[HSE06] ScTiP2 (R-3m), on the lattice of ScHfP2: density of states within about 0.2 eV of the Fermi energy = 0.443 states/eV per atom, Fermi-surface average of vF = 5.441 10⁵ m/s
[HSE06] ZrTiPd2Cu2Al2 (P-4m2), +0.75% uniaxial strain along [001]: density of states within about 0.2 eV of the Fermi energy = 0.294 states/eV per atom
[HSE06] Co2PtCu (Pmmm): density of states within about 0.2 eV of the Fermi energy = 0.346 states/eV per atom, spin polarisation in the vicinity of the Fermi level = -41.75 %, max. atomic spin moment ms = 2.227 μ_B
[PBEsol] Mg3Pt2Sn4 (C2/m): density of states within about 0.2 eV of the Fermi energy = 0.376 states/eV per atom
[r²SCAN] LaTaP2 (R-3m): density of states within about 0.2 eV of the Fermi energy = 0.358 states/eV per atom, Fermi-surface average of vF = 4.515 10⁵ m/s, arithmetic mean of the Voigt and Reuss shear moduli = 69.67 GPa, Hill Young's modulus EH = 175.9 GPa, elastic constant C11 = 206.5 GPa, elastic constant C12 = 64.04 GPa
[BEEF-vdW] Ru3Co2Rh3 (Pmm2): density of states within about 0.2 eV of the Fermi energy = 1.324 states/eV per atom, spin polarisation in the vicinity of the Fermi level = 5.38 %, max. atomic spin moment ms = 1.539 μ_B
[r²SCAN+rVV10] CoIr3 (Pm-3m), -2.4% biaxial strain in the (001) plane: density of states within about 0.2 eV of the Fermi energy = 1.324 states/eV per atom, Fermi-surface average of vF = 4.216 10⁵ m/s, total energy per atom referenced to zero strain = 31.81 meV atom⁻¹, average in-plane stress (tensile positive) = -16.58 GPa
[r²SCAN+rVV10] FeAs (I41md): density of states within about 0.2 eV of the Fermi energy = 0.758 states/eV per atom, Fermi-surface average of vF = 3.145 10⁵ m/s, spin polarisation in the vicinity of the Fermi level = -36.46 %, max. atomic spin moment ms = 2.459 μ_B; vs measured: FeAs (MnP type, Pnma): ordered moment = 0.5 μB (for Fe, double-helical spin order)
[WC] Rh8Au (I4/mmm), on the lattice of Rh8Ni: density of states within about 0.2 eV of the Fermi energy = 1.438 states/eV per atom
[SCAN] cubic BaNbO3, at 2 GPa: density of states within about 0.2 eV of the Fermi energy = 0.251 states/eV per atom
[LDA (VWN)] Y2Pt3Pd3 (Pmmm): density of states within about 0.2 eV of the Fermi energy = 0.731 states/eV per atom
[PBEsol+SOC] MnCoNi2Al4 (P4/mmm): density of states within about 0.2 eV of the Fermi energy = 0.643 states/eV per atom
[v2-sregTM] ThSi2-type yttrium disilicide: density of states within about 0.2 eV of the Fermi energy = 0.396 states/eV per atom
[vdW-DF-cx] Ca2IrRhZn4 (Amm2): density of states within about 0.2 eV of the Fermi energy = 0.400 states/eV per atom
[rVV10] Ti2S3Te (P3m1), at 2 GPa: density of states within about 0.2 eV of the Fermi energy = 0.389 states/eV per atom
[PBEsol] MgHgPbSnTe4 (P2/m): density of states within about 0.2 eV of the Fermi energy = 0.248 states/eV per atom